First-principles data

The (110) surface of PtPd3Au2 [P4/mmm] (11.9 Å film) was studied in HSE, where its calculated VBM–CBM gap equals 0.0 eV.
Within GGA-PBEsol, Sr3Ca3Sn2Si [P-62c] is found to have a formation energy from the elements of -0.6 eV atom⁻¹.
Within HSEsol, the (11-20) surface of MgAs2O6 [P-31m] (7.2 Å film) is found to have a calculated min. direct gap of 3.826 eV.
The (101) surface plane of intermetallic CaNi₂Cu₄ [I4/mmm, no. 139] (7.6 Å thick film) was studied in r²SCAN, where its DOS within ~0.2 eV of E_F equals 0.576 states/eV per atom.
Within GGA-PBEsol, the barium gold indium germanide BaAuIn₂Ge [I4mm, no. 107] is found to have a DOS within ~0.2 eV of E_F of 0.329 states/eV per atom.
Within r²SCAN, Sn on the Ge site (Sn_Ge) in CuAl2-type FeGe₂ (sublattice concentration 1/16) is found to have a lattice constant a of 5.995 angstrom, a unit-cell parameter c of 4.937 angstrom, a mean dopant–neighbour distance over the 15 closest atoms of 2.970 angstrom and a change in average atomic volume of 2.758 %.
Within GGA-PBEsol, the (001) surface plane of intermetallic MgZrRh [Pnma, no. 62] (16.3 Å thick film) is found to have a surface energy σ of 2.0 J m⁻².
The (110) surface plane of intermetallic RuPtZnAl [F4̄3m, no. 216] (12.7 Å thick film) was studied in rev-vdW-DF2 (remark: doubtful: it includes the strain energy of another functional's geometry), where its surface energy σ equals 2.1 J m⁻².
Within r2SCAN+SOC, Pb on the In site (Pb_In) in intermetallic LaZnIn [P6₃mc, no. 186] (sublattice concentration 1/8) (remark: doubtful: it includes the strain energy of another functional's geometry) is found to have a substitution energy of 0.0 eV.
Cr3Si-type Mo₃Pt was studied in WC, where its DOS within ~0.4 eV of E_F equals 1.014 states/eV per atom.
Al₄AsCdP₃S [Pm, no. 6] was studied in r2SCAN0, where its calculated VBM–CBM gap equals 3.1 eV.
Within MACE-MPA-0 (machine-learned potential), the lithium iron titanium oxide LiFeTi₂O₆ [R3, no. 146] (remark: not the ground state) is found to have an elastic tensor component C44 of 46.63 GPa, an isotropic Poisson ratio (VRH) of 0.302, a polycrystalline longitudinal sound velocity of 7.314 km/s, an aggregate shear-wave velocity V_S of 3.894 km/s and a Debye temperature from elastic constants of 593.0 K.
Within HSE, SSe₅Zn₆ [Pmm2, no. 25] is found to have a calculated largest energy gap near the Fermi level of 2.401 eV and a calculated energy of the lowest unoccupied state relative to the highest occupied state of 2.401 eV.
Within PBEsol+D3(BJ), an ultrathin sheet of Ga₂In₂SSe₃ [Pm, no. 6] (1L nanosheet) (remark: doubtful) is found to have an electron affinity of 4.3 eV.
Fe on the Al site (Fe_Al) (5-fold site) in intermetallic La₂CuGa₄Al₃ [C222, no. 21] (sublattice concentration 1/9) was studied in PET-OMat-S (machine-learned potential), where its substitution energy equals 0.4 eV.
Within LDA, a neutral vacancy on the Sn sublattice (V_Sn) in intermetallic NbNiSn [P6₃/mmc, no. 194] (36-atom cell, chemical potentials of the pure elements) (remark: doubtful: it includes the strain energy of another functional's geometry) is found to have a defect formation enthalpy ΔH_f of 3.2 eV.